First-principles data

Task: estimate the r²SCAN+rVV10 result for a freestanding HfO2 membrane with (010) faces and 6 cation layers, derived from the antipolar orthorhombic Pbca polymorph (2 adsorbed HF per face per 50 Å² surface unit cell, indices based on a 10.0 × 5.2 × 5.0 Å unit cell) (remark: not checked against measurements).
Answer: mean bond length of OH bound to 2 cations (at the surface) 2.17 Å and mean Bader charge of OH bound to 2 cations (at the surface) -0.65 e